Calculated properties

Within DFT (r2SCAN), Rh2Ca2Ge (space group C2/c) is found to have an elastic constant (C46) of 5.8 GPa. Within r²SCAN+rVV10 shifted to the HSE06 gap, Tl5Se2I (space group I4/mcm) is found to have a computed onset above band gap of 0.15 eV, an onset of direct absorption at 10 per μm of 1.91 eV, a direct absorption at 589 nm of 15 per μm and an efficiency of an ideal solar cell 0.5 μm thick by direct absorption of 27.0 %. Within DFT (r2SCAN), Hg2K3Cl2F5 (space group I4/mmm) is found to have an electrons per atom (filled shells, K 3p) of 6.0, a band centre from the valence band top (filled shells, K 3p) of -12.06 eV, an electrons per atom (filled shells, Hg 5d) of 9.9, a band centre from the valence band top (filled shells, Hg 5d) of -4.65 eV, an electrons per atom (filled shells, Cl 3p) of 5.6 and a band centre from the valence band top (filled shells, Cl 3p) of -1.78 eV. Au4PdY5 (space group P4/mmm) was studied in DFT (r2SCAN), where its permittivity at 633 nm (ε1) equals -4.3 and its permittivity at 633 nm (ε2) equals 4.7. Al3PtSc6 (space group P21/m) was studied in DFT (r2SCAN), where its plasma frequency equals 1.80 eV, its rms Fermi velocity equals 1.76 ×10⁵ m/s, its resistivity times mean free path equals 29.2 ×10⁻¹⁶ Ω m², its lowest plasma frequency equals 1.39 eV, its highest plasma frequency equals 2.23 eV and its resistivity times mean free path along best axis equals 19.6 ×10⁻¹⁶ Ω m². Within DFT (r2SCAN), Pd2Ge3 (space group Pnma) is found to have a mean interband ε2 from 800 to 2500 nm of 45. Within hybrid DFT (HSE06), TaHg2Br5 (space group I4mm) is found to have a computed band gap of 0.1 eV. Within r²SCAN+U, VYF6 (space group Fm-3m) is found to have a gap slope with pressure of -12.8 meV/GPa, a computed gap slope with log volume of 1.19 eV, a computed least direct gap slope with log volume of 0.66 eV, a log moment slope with log volume of 0.04 and a hydrostatic bulk modulus of 93.0 GPa.